Calculated properties

Formula  Symmetry  Case  Method  Remark  Result
a-InGaO (In:Ga = 3:1)  -  In atom (bonded to 5 O at 2.06 to 2.23 Å), melt-quench model no. 6, without defects  r²SCAN  such values missed their lab check, which had only other elements; a learned potential made the glass  quadrupole coupling C_Q of ¹¹⁵In -246 MHz; field-gradient asymmetry η 0.77
gallium arsenide (GaAs)  -  Ga-site Ni, neutral charge state, spin magnetic moment 3 μB  r2SCAN + T-matrix and Boltzmann transport  this method missed its lab check; leaves out scattering by the defect's spin or reorientation  threshold defect concentration (lowering the lattice thermal conductivity at 300 K by 10%) 6e+19 cm⁻³; threshold defect concentration (lowering the lattice thermal conductivity at 300 K by 50%) 8.3e+20 cm⁻³
HfF4(100) carrying one additional HfF4 formula unit  -  reaction HfH2* + F* + SiH4(g) → HfH3* + SiH3F(g) at the added Hf atom (originally bonded to 6 F), 1.52 nm² supercell  ωB97M-V//r2SCAN+rVV10  not checked against measurements  reaction energy of the ligand's uptake 0.87 eV
reactant complex of the gas-phase protolysis Cu(iPr-amd) + (CH3)3CNH2 → Cu((CH3)3CNH) + HiPr-amd  -  singlet; HiPr-amd: N,N'-diisopropylacetamidine, iPr-amd: N,N'-diisopropylacetamidinate  r2SCAN-D4//ωB97X-D3(BJ)  not checked against measurements  enthalpy at 298 K relative to the separated reactants -162.2 kJ/mol
the reaction Si3H8* + F* → SiH3SiH2SiH2* + HF* on Si-terminated TaSi2(10-12) precovered with 15.7 F per nm²  -  1.53 nm² cell  RPBE//rev-vdW-DF2  not checked against measurements; the surface itself rearranges; the layer rearranges into a lower form than its reference; an adsorbed state may be short-lived; it may split as it lands; the layer rearranges into a higher form than its reference, and a lower one may exist; the layer has a lower arrangement that the search missed; the search may have missed a lower arrangement of the layer; may include a further rebuilding of the surface  reaction energy (each species adsorbed separately) 1.37 eV
Mo3Si  Pm-3n  B migration by the interstitial mechanism  r²SCAN  not checked against measurements  migration barrier for diffusion in three dimensions (without zero-point energy) 0.39 eV; migration barrier for diffusion in three dimensions (with zero-point energy) 0.35 eV
thermal Ru ALD on Ru(10-11) using (ethylbenzene)(1,3-butadiene)Ru(0) and H2O  -  doses: 10 Pa for 2 s then 100 Pa for 10 s, with 5 s purges, PhEt: ethylbenzene  a mean-field microkinetic model on rev-vdW-DF2 (worse than guessing on published processes)  this model missed its lab check; the precursor already loosens a ligand as it lands; the model has no sink for the precursor's carbon, so any that stays limits growth; no sign that the precursor is stable; rests on which adsorbates are assumed to crowd each other; the precursor may go on decomposing, so the real window may end far lower; the film may be impure; by-products leave only because the model's crowding weakens their binding  highest temperature of the ALD window (scanned from 50 to 400 °C) 400 °C
aluminum nitride (AlN)  -  Al-site Mn, charge +2, spin 1, about C3v symmetry, nucleus: Al with 4 N at 1.86 to 1.98 Å, 3.15 Å from the atom with the most spin, mean of 6 alike  HSE06  -  quadrupole coupling eQVzz/h of ²⁷Al 8.68 MHz; field-gradient asymmetry η 0.30; net spin on the atom (in its Voronoi cell) 0.006 electrons; net s spin on the atom (in its PAW sphere) 0.002 electrons; net p spin on the atom (in its PAW sphere) 0.003 electrons
non-crystalline In–Ga–Zn oxide with [In]:[Ga]:[Zn] = 1:3:2  -  metal with a share of the trapped electrons at interstitial H (charge -1; with two electrons trapped on metals)  r2SCAN ΔSCF  not checked against measurements; a learned potential made the glass; some sites may ionize in a larger cell; some sites include a lasting rearrangement of the glass; most sites are probably less stable than at charge +1  scatter (1σ) of the core-level In 3d binding-energy shift (over 27 sites where that is In) 0.30 eV
cubic hafnium nitride (HfN)  Fm-3m  interstitial Cl, minimum-energy Cl_N kick-out configuration, Cl adjacent to 4 N and 6 Hf, N host atoms displaced from lattice sites, Cl from Cl2 gas  r²SCAN  not checked against measurements; the small cell strains the interstitial, raising its energy  solution energy (without zero-point energy) 7.35 eV; solution energy (with zero-point energy) 7.40 eV
Si–Si bond scission in Si(SiH3)2F-SiH3 (Si cluster model) by aqueous F⁻ in the presence of NH4⁺  -  3 more waters included explicitly, 1 mol dm⁻³ etchant with its components already associated, proceeds associatively  r2SCAN-D4/SMD//B3LYP-D4  this method missed its lab check  Gibbs energy of the reactant complex relative to the separated reactants (25 °C) 8.5 kJ/mol; Gibbs energy of the first transition state relative to the separated reactants (Si-F forms, 25 °C) 53.0 kJ/mol; Gibbs energy of the first intermediate relative to the separated reactants (adduct, 25 °C) 9.1 kJ/mol; Gibbs energy of the second intermediate relative to the separated reactants (with the bond broken and a new group on the center, 25 °C) 80.3 kJ/mol; Gibbs energy of the third transition state relative to the separated reactants (Si-O forms and H transfer, 25 °C) 81.2 kJ/mol; Gibbs energy of the product complex relative to the separated reactants (25 °C) -73.1 kJ/mol
gas-phase dissociative electron attachment e⁻ + RhCp(vtms)(CO) → Rh(vtms)(CO)⁻ + Cp  -  vtms: vinyltrimethylsilane  r2SCAN-D4//ωB97X-D3(BJ)  not checked against measurements  thermochemical threshold energy at 0 K 1.55 eV
InN(10-10) clean surface  -  reaction N2H4(g) → NH2* + NH2* (dissociative adsorption; NH2 goes to the N atom and NH2 to the In atom) at two top atoms that face each other across a trough (bare In and bare N), 1.61 nm² supercell  HSE06-D3(BJ)//r2SCAN+rVV10  r2SCAN+rVV10 missed its lab check on barriers; a barrierless path may exist  activation barrier (from the adsorbed state) 2.33 eV; transition-state energy (relative to the separated reactants) 0.52 eV; reverse barrier 2.32 eV
hydroxylated (-111) surface of monoclinic HfO2 with 2.3 terminal and 2.3 bridging OH groups per nm²  -  O atom (in C5CrO5; bonded to C; O-C 1.14 Å; one of 2 alike) of the adsorbed product of the step Cr(CO)6 → Cr(CO)5* + CO, θ = 0.76 nm⁻²  r2SCAN on r2SCAN+rVV10 geometries  the product may have lower forms; less sure, as electrons probably drifted into a level that the hole pulls down  Bader charge of O (with the core hole, counting its charge) -0.68 e; adsorbate's gain of Bader electrons with the core hole (which overstates the charge transfer) 0.14
(2×1) dimer reconstruction of silicon (100) bearing one chemisorbed hydrogen atom on each dimer atom  -  reaction Si-H* + MgCp2 → Si-C5H5* + MgH(C5H5) (ligand's swap with surface hydrogen), cell area 1.18 nm²  transition-state theory on HSE06-D3(BJ)//r2SCAN+rVV10  not checked against measurements  log10 of the rate constant of crossing the barrier in s⁻¹ (from the adsorbed state, 100 °C) -7.4; log10 of the rate constant of crossing the barrier in s⁻¹ (from the adsorbed state, 200 °C) -3.1; log10 of the rate constant of crossing the barrier in s⁻¹ (from the adsorbed state, 300 °C) -0.3; log10 of the rate constant of crossing the barrier in s⁻¹ (from the adsorbed state, 400 °C) 1.6
aqueous cleavage of the Si-O bond of SiF-O at a corner of the cube Si8O12, whose other corners bear H (a cluster model of SiO2) by OH⁻  -  3 additional explicit water molecules, 1 M etchant, associative mechanism  PBE0-D3(BJ)/SMD//B3LYP-D4  this method missed its lab check  Gibbs energy barrier at 25 °C (largest rise from the reactants or any minimum reached first) 59.2 kJ/mol; log10 of the Eyring rate per bond in s⁻¹ (25 °C, 1 mol/L of etchant) 2.4
wurtzite GaN  P63mc  Au on Ga's site, charge 0, spin 1, about Cs symmetry  r2SCAN on HSE06 geometries  the ground state is unsure  net spin on all the Au atoms 0.61 electrons; net spin on all the Ga atoms 0.03 electrons; net spin on all the N atoms 1.36 electrons
non-crystalline In–Ga–Zn oxide with [In]:[Ga]:[Zn] = 2:3:1  -  Zn atom (bonded to 3 O; to 4 O without the defect; 3.52 Å from the defect) at an O vacancy with one H 6.0 Å away (charge -1; as H on metal; the missing O was bonded to 1 In and 2 Ga; the metals nearest to the vacant site are In at 2.0 Å, Zn at 2.3 Å, Ga at 2.5 Å, Ga at 3.0 Å and In at 3.1 Å)  r²SCAN  not checked against measurements; a learned potential made the glass; it may ionize in a larger cell; metals trap two of the electrons, and in HSE06 such forms are almost never as stable as charge +1; without the cell's charged background, about 0.2 eV higher per unit of positive charge; with the core hole its sign may differ  initial-state Zn 1s binding-energy shift (relative to its element's mean in the defect-free film) 0.73 eV; initial-state Zn 1s binding-energy shift (relative to the same atom without the defect) 0.35 eV
product complex of the gas-phase ligand exchange Sc(N(CH3)2)3 + Si2H6 → ScH(N(CH3)2)2 + CH3N(CH3)SiH2SiH3  -  S = 0  ωB97X-D3(BJ)  -  Sc-N distance (bond that the reaction breaks) 2.27 Å; Sc-N Mayer bond order (bond that the reaction breaks) 0.31; Si-H distance (bond that the reaction breaks) 2.65 Å; Si-H Mayer bond order (bond that the reaction breaks) 0.05; Sc-H distance (bond that the reaction forms) 1.90 Å; Sc-H Mayer bond order (bond that the reaction forms) 0.80
Si0.5Ge0.5(100)-(2×1):H (one H per dimer atom)  -  etch step (*Ge)2(*SiH)Ge• + C2F6(g) → (*Ge)2(*SiH)GeF + CF3(CF2)(g) (the dangling bond taking F from C2F6), cell area 1.22 nm²  r2SCAN+rVV10  one random arrangement of the alloy  length of the new Ge-F bond in the product 1.77 Å
heavily doped AlSb (F-43m) with 3.12% substitution of Al by Sn ([Sn] = 5.4×10²⁰ cm⁻³)  -  periodic dopant array, charge state q = 0, cell fixed to the undoped r2SCAN+rVV10 lattice, no SOC  TASK on r2SCAN geometries  not checked against measurements  shift of the valence band edge on doping (aligned at the host's cores) -0.014 eV; spectral weight kept by the valence band edge 99 %; share of the valence band edge on Sn 0.9 %; spin splitting of the valence band edge (minority minus majority) 0.015 eV; shift of the conduction band edge on doping (aligned at the host's cores) 0.000 eV; spectral weight kept by the conduction band edge 83 %
amorphous SiOₓ with x = 1.5 (modelled as Si44O66)  -  reaction Si-Si + HCl → Si-Cl + H-Si of one molecule with one Si-Si bond, at one 2.3 Å bond picked for a low transition state, with the attacked Si bonded to 2 O and 2 Si, and the leaving Si to 3 O and 1 Si at angles of 107°, 108° and 116° to the bond, in the product  r2SCAN+rVV10  the glass is a bond-switching model  Bader charge of the attacked Si 2.10 e; Bader charge of the leaving Si 3.12 e; Bader charge of the molecule's Cl -0.75 e; Bader charge of the transferred H -0.66 e
the reaction IrCp(CO)2* → Ir(cyclo[CCHCHCHCH])(CO)2* + H* on Ir(111) precovered with 1.2 (Cp) per nm²  -  1.61 nm² cell  optB88-vdW//rev-vdW-DF2  the same calculation in rev-vdW-DF2 missed its lab check on clean surfaces' barriers; an adsorbate's ring lies on the surface, and has nearly left its metal  activation barrier from the adsorbed reactant 0.85 eV
Si vacancy with added 4 H near the interface of HfO2/SiO2 on Si0.75Ge0.25(001) strained to Si  -  3.1 Å into the Si0.75Ge0.25 from interface 1, its upper (001) face against SiO2  HSE06  one site in one model; the defect moves or rebonds away from this site; not checked against measurements  binding energy (positive if bound) relative to 4 free H atoms (Fermi level at mid-gap of Si0.75Ge0.25) 12.20 eV; binding energy (positive if bound) relative to 4 free H atoms (Fermi level at the CBM of Si0.75Ge0.25) 11.29 eV
electron-impact ionization of gaseous WOCl4(py) releasing the atomic ion Cl⁺ and leaving neutral WOCl3(py), with 2 outgoing electrons  -  py: pyridine  PBE0-D3(BJ)//ωB97X-D3(BJ)  not checked against measurements  thermochemical threshold energy at 0 K 15.39 eV
amorphous-phase In2O3  -  In atom (bonded to 5 O; 3.20 Å from the defect) at an O vacancy (charge +2; the missing O was bonded to 3 In; nearest metals In at 2.2 Å, In at 2.3 Å, In at 2.4 Å, In at 3.1 Å and In at 3.2 Å)  HSE06 on r2SCAN geometries  such values missed their lab check, which had only other elements; a learned potential made the glass  quadrupole coupling C_Q of ¹¹⁵In -307 MHz
a-InGaO (In:Ga = 2:1)  -  O atom (bonded to 3 In and 1 Ga; 3.81 Å from the defect) at interstitial H (charge -1; as a hydroxyl; nearest metals In at 2.5 Å, Ga at 2.7 Å, In at 2.8 Å, In at 2.8 Å and Ga at 2.9 Å)  LAK on r2SCAN geometries  such values missed their lab check; a learned potential made the glass; it may ionize in a larger cell; metals trap two of the electrons, and in HSE06 such forms are almost never as stable as charge +1; includes a lasting rearrangement of the glass  quadrupole coupling C_Q of ¹⁷O 2.03 MHz
an extra Ni atom in amorphous LaAlO3  -  charge 0, mean over cells' lowest sites  r²SCAN  not checked against measurements; a learned potential made the glass  solution energy (against bulk Ni) 1.67 eV; solution energy (against a free Ni atom) -2.92 eV
elementary step C2H5* → CH3CH* + H* on D0₂₃-type ZrAl3(110) with Al termination  -  -  r2SCAN+rVV10//rev-vdW-DF2  not checked against measurements  reaction energy (each species adsorbed separately) -0.13 eV
4H-SiC  P63mc  Zn on Si's site, on the hexagonal site of Si, net spin 3 μB at charge +1 and 2 μB at charge 0  HISS  the spin is unsure; such values missed their lab check  vertical emission energy if radiative (electron capture at charge +1) 2.85 eV; vertical photoionization energy (electron release from charge 0) 3.66 eV; vertical photoionization energy (hole release from charge +1) 0.83 eV
heavily doped ZnSe (F-43m) with 3.12% substitution of Se by Br ([Br] = 6.9×10²⁰ cm⁻³)  -  periodically doped with neutral impurities, r2SCAN cell parameters from before doping, excluding SOC  r²SCAN  not checked against measurements  shift of the valence band edge on doping (aligned at the host's cores) -0.064 eV; spectral weight kept by the valence band edge 97 %; share of the valence band edge on Br 0.8 %; shift of the conduction band edge on doping (aligned at the host's cores) -0.069 eV; spectral weight kept by the conduction band edge 99 %; share of the conduction band edge on Br 1.1 %
amorphous In-Ga-Zn oxide (In:Ga:Zn = 3:2:1)  -  24 Ga atoms, defect-free, quenched sample 5  HSE06 on r2SCAN geometries  such values missed their lab check; a learned potential made the glass  mean size of the quadrupole coupling C_Q of ⁷¹Ga (over all) 15.0 MHz; mean size of the quadrupole coupling C_Q of ⁷¹Ga (over the 17 bonded to 4 O) 13.5 MHz; mean size of the quadrupole coupling C_Q of ⁷¹Ga (over the 5 bonded to 5 O) 19.7 MHz